Task: estimate the HISS result for V_N near the Al2O3/GaN(0001) interface (d = 1.5 Å from interface 1 into GaN, (0001) Ga-face of GaN abutting Al2O3, NN: 4 Ga) (remark: one site in one model; a metastable level in HSE06; the defect moves or rebonds away from this site; includes a wider rearrangement of the stack; not converged with the cell's size; the same calculation in HSE06 missed its lab check).
Answer: +3/+2 trap level above the GaN valence band edge 2.59 eV

Task: estimate the r2SCAN result for V_O near the SiO2/GaN interface on the polar faces of GaN (amorphous SiO2 on GaN(000-1) (N face), interface no. 2, 5.9 Å from the interface into the SiO2, site with 2 Si nearest neighbours) (remark: one site in one model; includes a wider rearrangement of the stack; not converged with the cell's size; the same calculation in HSE06 missed its lab check).
Answer: +2/0 trap level above the GaN valence band edge 1.64 eV